Computed values

Within r²SCAN+D3(BJ), the (110) surface of Mg3ZnAl (C2/m) (4.2 Å film) is found to have a calculated band gap Eg of 0.00 eV. Within DFT-HSE06, the (100) surface of Pd3In (Pmmn, #59) (4.6 Å thick film) is found to have a calculated band gap Eg of 0.00 eV. The (001) surface of perovskite MnTiO3 (10.2 Å thick film) was studied in DFT-r2SCAN (remark: not the ground state), where its surface energy equals 1.11 J/m². Within DFT-PBEsol, Co2AgCu (R-3m) is found to have a frequency of the lowest Γ-point optical mode (negative values denote imaginary frequencies) of 72.16 cm-1. A (10-10) thin film of Sc2Co3Al (~9 Å thick, indexed on the ordered crystal's axes) was studied in DFT-HSE06, where its calculated band gap Eg equals 0.00 eV. The (110) surface of Y2Cu2Ga (Cmmm) (3.9 Å film) was studied in DFT-HSE06, where its electron work function equals 2.99 eV. BaCu2In (R-3m, #166) was studied in DFT-PBEsol, where its formation energy per atom equals -0.15 eV per atom. Within DFT-HSE06, Ti substituting for Ta in KLa2TaO6 (R3) (1 in 4) is found to have a calculated max. energy gap near EF of 3.720 eV, a calculated energy separation between the highest filled and lowest empty states of 1.040 eV, a net spin magnetic moment per cell of 1 μ_B and a highest spin magnetic moment among all atomic sites of 0.332 μ_B. Ta7BiGa4C4 (P-6m2, #187) (intermediate pair configuration) was studied in DFT-r2SCAN, where its density of states within about 0.4 eV of the Fermi energy equals 0.369 states/eV per atom. Within DFT-PBEsol, Hf(Ca) in Ca2RhPt3Si4 (C222, #21) (1 of 6 replaced) is found to have a substitution energy E_sub of 0.68 eV. A sheet of Mn2SnS6 (C2/m) (1 layer) was studied in DFT (LDA) (remark: doubtful: it includes the strain energy of another functional's geometry), where its formation energy per atom equals -0.56 eV per atom. The (11-20) surface of Ru4Rh3Ni (P-6m2, #187) (6.7 Å thick film) was studied in DFT-r2SCAN, where its mean NN distance equals 2.530 Å, its distance between the top and bottom atomic planes of the slab equals 5.214 Å and its minimum interatomic distance equals 2.365 Å. Cl(S) (site 5 of 10) in AgZn3InS5 (P1, #1) (1 of 20 replaced) was studied in DFT-r2SCAN, where its net spin magnetic moment per cell equals 1 μ_B and its highest spin magnetic moment among all atomic sites equals 0.245 μ_B. A neutral Ag vacancy in IrAgCu2Al4 (P3m1) (32-atom cell) was studied in DFT-r2SCAN, where its avg. 1NN radial relaxation around the defect (+ outward, − inward) equals -0.296 Å and its max. displacement of host atoms equals 1.208 Å. Within MVS, a neutral In vacancy (site 2 of 2) in MnIn2HfO6 (R3) (40-atom cell) (remark: doubtful) is found to have a calculated max. energy gap near EF of 1.163 eV. Within DFT-r2SCAN, As(In) in CdIn2O4 (I41/amd, #141) (1 of 8 replaced) is found to have a length of lattice vector a of 6.504 Å, a c of 9.189 Å, a doped-site bond distance d_avg, averaged over the 6 nearest neighbours of 2.155 Å and a change in average atomic volume of -0.170 %.